Calculations on orthorhombic TiRuO₄(010) in Cmmm with r²SCAN yield a work function of 5.73 eV.